monoclinic HfO$_2$, Br$_{O}$ defect, charge 0, spin 1/2, on the O site with 3 Hf at a mean 2.08 Å, about C1 symmetry, nucleus: O with 4 Hf at 2.08 to 2.29 Å, 2.08 Å from the atom with the most spin by PBEsol on HSE06 geometries → isotropic ¹⁷O hyperfine coupling a 1.91 MHz, axial ¹⁷O hyperfine coupling b (A∥ = a + 2b) -6.14 MHz, quadrupole coupling eQVzz/h of ¹⁷O -0.42 MHz, net spin on the atom (in its Voronoi cell) 0.073 electrons
HfZrO4 [Pc], Sc on Hf's site next to Ta on Hf's site, polar orthorhombic phase, Hf and Zr in alternate (001) planes, charge -1, spin 1/2, about C1 symmetry, nucleus: O with 1 Ta at 2.13 Å, 2 Zr at 2.15 to 2.24 Å and 1 Hf at 2.25 Å, 2.13 Å from the atom with the most spin by DD-PBE0 on HSE06 geometries → isotropic ¹⁷O hyperfine coupling a 1.18 MHz, axial ¹⁷O hyperfine coupling b (A∥ = a + 2b) -3.49 MHz, quadrupole coupling eQVzz/h of ¹⁷O 0.88 MHz, net spin on the atom (in its Voronoi cell) 0.040 electrons
α-Al$_2$O$_3$, Ag$_{Al}$ defect, charge -1, spin 1/2, about C1 symmetry, nucleus: O with 3 Al at 1.79 to 1.92 Å and 1 Ag at 2.31 Å, 2.31 Å from the atom with the most spin by HSE → isotropic ¹⁷O hyperfine coupling a -3.74 MHz, axial ¹⁷O hyperfine coupling b (A∥ = a + 2b) -3.62 MHz, quadrupole coupling eQVzz/h of ¹⁷O 2.87 MHz, field-gradient asymmetry η 0.68, net spin on the atom (in its Voronoi cell) 0.016 electrons, net s spin on the atom (in its PAW sphere) 0.001 electrons
MgO, F$_{O}$-F$_{O}$, charge +1, spin 1/2, about D2h symmetry, nucleus: O with 6 Mg at 2.02 to 2.14 Å, 2.02 Å from the atom with the most spin, mean of 4 alike by HSE (remark: this charge is never the stable one) → isotropic ¹⁷O hyperfine coupling a -22.4 MHz, axial ¹⁷O hyperfine coupling b (A∥ = a + 2b) -0.61 MHz, net spin on the atom (in its Voronoi cell) 0.006 electrons, net s spin on the atom (in its PAW sphere) 0.002 electrons, net p spin on the atom (in its PAW sphere) 0.002 electrons
cubic Y2O3 [Ia-3], Ge on Y's site next to Hf on Y's site, charge -1, spin 1/2, on the Y site with 6 O at a mean 2.28 Å and the Y site with 6 O at a mean 2.28 Å, about C1 symmetry, nucleus: O with 3 Y at 2.18 to 2.24 Å, 2.95 Å from the atom with the most spin by r2SCAN on HSE06 geometries (remark: in a test radical the isotropic part was over 25% off the all-electron value) → isotropic ¹⁷O hyperfine coupling a -11.0 MHz, axial ¹⁷O hyperfine coupling b (A∥ = a + 2b) -2.98 MHz
β-Ga$_2$O$_3$, Mg$_{Ga}$-Al$_{Ga}$, charge 0, spin 1/2, on the Ga site with 6 O at a mean 2.00 Å and the Ga site with 6 O at a mean 2.00 Å, about C1 symmetry, nucleus: O with 2 Ga at 1.86 Å and 1 Al at 1.88 Å, 2.65 Å from the atom with the most spin by PBEsol on HSE06 geometries → isotropic ¹⁷O hyperfine coupling a -6.93 MHz, axial ¹⁷O hyperfine coupling b (A∥ = a + 2b) -13.1 MHz, quadrupole coupling eQVzz/h of ¹⁷O 4.98 MHz, net spin on the atom (in its Voronoi cell) 0.082 electrons
rutile GeO$_2$, Co$_{Ge}$ defect, charge 0, spin 1/2, about D2h symmetry, nucleus: O with 2 Ge at 1.86 to 1.91 Å and 1 Co at 1.87 Å, 1.87 Å from the atom with the most spin, mean of 4 alike by PBEsol on HSE06 geometries → isotropic ¹⁷O hyperfine coupling a -2.43 MHz, axial ¹⁷O hyperfine coupling b (A∥ = a + 2b) 5.04 MHz, quadrupole coupling eQVzz/h of ¹⁷O 8.01 MHz, net spin on the atom (in its Voronoi cell) 0.036 electrons
rutile TiO2 [P42/mnm], Tc on Ti's site, charge +2, spin 1/2, about C2 symmetry, nucleus: O with 1 Tc at 1.74 Å and 2 Ti at 2.20 Å, 1.74 Å from the atom with the most spin by PBEsol on HSE06 geometries → isotropic ¹⁷O hyperfine coupling a 1.95 MHz, axial ¹⁷O hyperfine coupling b (A∥ = a + 2b) 1.52 MHz, quadrupole coupling eQVzz/h of ¹⁷O -0.56 MHz, net spin on the atom (in its Voronoi cell) -0.018 electrons
monoclinic ZrO2 [P21/c], Ga on Zr's site next to N on O's site, charge +3, spin 1/2, on the O site with 3 Zr at a mean 2.09 Å, about C1 symmetry, nucleus: O with 1 N at 1.35 Å and 2 Zr at 2.19 to 2.31 Å, 1.35 Å from the atom with the most spin by r2SCAN on HSE06 geometries (remark: in a test radical the isotropic part was over 25% off the all-electron value) → isotropic ¹⁷O hyperfine coupling a -18.9 MHz, axial ¹⁷O hyperfine coupling b (A∥ = a + 2b) -22.5 MHz
HfSiO4 [I41/amd], Cu on Hf's site, charge -1, spin 1, about C2v symmetry, nucleus: O with 1 Si at 1.63 Å, 1 Cu at 2.00 Å and 1 Hf at 2.14 Å, 2.0 Å from the atom with the most spin, mean of 2 alike by HSE → isotropic ¹⁷O hyperfine coupling a -30.1 MHz, axial ¹⁷O hyperfine coupling b (A∥ = a + 2b) -20.9 MHz, quadrupole coupling eQVzz/h of ¹⁷O 5.53 MHz, field-gradient asymmetry η 0.56, net spin on the atom (in its Voronoi cell) 0.236 electrons, net s spin on the atom (in its PAW sphere) 0.009 electrons
zircon (O$_4$SiZr), Va$_{O}$-Al$_{Si}$, charge +2, spin 1/2, about C1 symmetry, nucleus: O with 1 Si at 1.62 Å and 2 Zr at 2.14 to 2.28 Å, 2.61 Å from the atom with the most spin by DD-PBE0 on HSE06 geometries → isotropic ¹⁷O hyperfine coupling a -10.6 MHz, axial ¹⁷O hyperfine coupling b (A∥ = a + 2b) -5.42 MHz, quadrupole coupling eQVzz/h of ¹⁷O 2.69 MHz, net spin on the atom (in its Voronoi cell) 0.029 electrons
bixbyite In$_2$O$_3$ [Ia$\bar{3}$], Zn$_{In}$-Ga$_{In}$, charge 0, spin 1/2, on the In site with 6 O at a mean 2.18 Å and the In site with 6 O at a mean 2.19 Å, about C1 symmetry, nucleus: O with 4 In at 2.13 to 2.27 Å, 2.71 Å from the atom with the most spin by r2SCAN on HSE06 geometries (remark: a lower, rearranged state exists; in a test radical the isotropic part was over 25% off the all-electron value) → isotropic ¹⁷O hyperfine coupling a -11.9 MHz, axial ¹⁷O hyperfine coupling b (A∥ = a + 2b) -14.1 MHz